We ran PBEsol (partly with r2SCAN force constants) + T-matrix and Boltzmann transport on Fe on Zn's site in ZnInGaO4 (R3m) (ordered model, charge +1, 5 unpaired electrons, no free-carrier scattering, 1e20 defects/cm³) (remark: the same calculation in r2SCAN missed its lab check on dopants that give free carriers; the defect's scattering is probably a little low; leaves out scattering by the defect's spin or reorientation; the real, disordered material conducts heat much less well) and found that its average phonon-defect scattering rate at 0.5 THz is 0.0034 ns⁻¹, its average phonon-defect scattering rate at 1 THz is 0.050 ns⁻¹, its average phonon-defect scattering rate at 1.5 THz is 0.31 ns⁻¹, its average phonon-defect scattering rate at 2 THz is 1.7 ns⁻¹, its average phonon-defect scattering rate at 3 THz is 13 ns⁻¹ and its average phonon-defect scattering rate at 4 THz is 18 ns⁻¹.